interstitially incorporated N2 molecule in underdense amorphous InGaZnO4 (density 5.53 g cm⁻³), at a site beside a void where it rests at charge 0 as an N2 molecule, with N bonded to no metal, and N bonded to no metal, Fermi level at the conduction band minimum, against N2 gas by DD-PBE0 (remark: a learned potential made the glass; not checked against measurements; without dispersion; one site in one model) => ΔEf (charge 0) 0.78 eV
SiBrCH3 on Si-terminated TiSi(210) (b < c < a setting) by r²SCAN+rVV10//rev-vdW-DF2 (remark: the same calculation in rev-vdW-DF2 missed its lab check) => ΔEf [CH4(g)/SiH4(g)/HBr(g)/H2(g) reference] -1.50 eV
nitrogen-on-oxygen substitutional defect in amorphous indium-gallium-zinc oxide (In:Ga:Zn molar ratio of 2:3:1), at an O site originally bonded to Ga at 1.84 Å, Ga at 1.85 Å, In at 2.16 Å, Fermi level at the conduction band minimum, against ½N2 and ½O2 by HSE06 (relaxed in HSE06) (remark: a learned potential made the glass; not checked against measurements, and a related check on crystals missed; one site in one model) => ΔEf (charge +1) 6.48 eV, ΔEf (charge 0) 4.63 eV, ΔEf (charge -1) 3.67 eV
OC(O)C(O)CC(O)O adsorbed on the Cu (111) facet by rev-vdW-DF2 (remark: this method missed its lab check) => formation energy (gas-phase references: H2O, CH4, H2) 8.80 eV
acac adsorbed on Ni/Si-terminated NiSi(111), acac: acetylacetonate by r²SCAN+rVV10//rev-vdW-DF2 (remark: the same calculation in rev-vdW-DF2 missed its lab check) => formation energy (gas-phase references: CH4, H2O, H2) 3.43 eV
Ti(NH3)CpCl2 adsorbed on N/Ti-terminated TiN(100) by rev-vdW-DF2 (remark: this method missed its lab check; some starts fell apart, so it may be short-lived) => formation energy relative to Ti(s), CH4(g), HCl(g), NH3(g) and H2(g) 0.02 eV
Mo((CH3)3CN)2(N(CH3)2) adsorbed on Mo/N-terminated β-Mo2N(001) by rev-vdW-DF2 (remark: this method missed its lab check; the program warned about an electronic state) => E_form using solid Mo and CH4, NH3 and H2 gases as references 4.14 eV
CH3CCHCCH2 adsorbed on RhAl(110) exposing both Al and Rh atoms by r²SCAN+rVV10//rev-vdW-DF2 (remark: the same calculation in rev-vdW-DF2 missed its lab check) => E_f (vs. CH4(g), H2(g)) 5.44 eV
CHCHCHCH adsorbate on the aluminum-terminated (001) face of θ-CuAl2 by rev-vdW-DF2 (remark: this method missed its lab check) => E_f (vs. CH4(g), H2(g)) 4.27 eV
missing oxygen atom in amorphous In-Ga oxide with an In-to-Ga atomic ratio of 2:1, mean over 5 sites with 4 In around the O site, Fermi level at the conduction band minimum, against ½O2 by hybrid DFT (HSE06) (remark: a learned potential made the glass; not checked against measurements; some of its traps are shallow in r2SCAN, and may ionise in a larger cell) => ΔEf (charge 0) 3.39 eV
interstitial N2 molecule in amorphous In-Ga-Zn oxide (In:Ga:Zn = 1:4:1), at a site beside a void where it rests at charge 0 as an N2 molecule, with N bonded to no metal, and N bonded to no metal, Fermi level at the conduction band minimum, against N2 gas by HISS (remark: a learned potential made the glass; not checked against measurements; without dispersion; one site in one model) => ΔEf (charge 0) 1.93 eV
atomic O adsorbed on N-terminated ε-TaN(10-11) by optB88-vdW//rev-vdW-DF2 (remark: the same calculation in rev-vdW-DF2 missed its lab check) => E_f (vs. H2O(g), H2(g)) -2.41 eV
CH3C(CH3)N adsorbed on the Si-terminated TaSi2(10-12) surface by r²SCAN+rVV10//rev-vdW-DF2 (remark: the same calculation in rev-vdW-DF2 missed its lab check) => formation energy (gas-phase references: CH4, NH3, H2) 1.70 eV
oxygen interstitial (O_i) in a-In-Ga-Zn-O with In:Ga:Zn = 4:2:3, at a site where it rests at charge 0 as a peroxide ion, with O bonded to Zn at 1.91 Å, Zn at 2.05 Å, and O bonded to In at 2.13 Å, In at 2.28 Å, In at 2.52 Å, Fermi level at the conduction band minimum, against ½O2 by hybrid DFT (HSE06) (remark: a learned potential made the glass; not checked against measurements, and a related check on crystals missed; one site in one model) => ΔEf (charge 0) 0.71 eV, ΔEf (charge -2) 0.14 eV
F on O's site in amorphous In-Ga-Zn oxide (In:Ga:Zn = 1:3:6), at an O site originally bonded to Ga at 1.79 Å, Zn at 1.90 Å, Zn at 2.00 Å, Fermi level at the conduction band minimum, against ½F2 and ½O2 by HSE06 (relaxed in HSE06) (remark: a learned potential made the glass; not checked against measurements; one site in one model) => ΔEf (charge -1) 0.51 eV
NH2N adsorbed on the Mo (110) facet by optB88-vdW//rev-vdW-DF2 (remark: the same calculation in rev-vdW-DF2 missed its lab check) => E_f (vs. NH3(g), H2(g)) -0.35 eV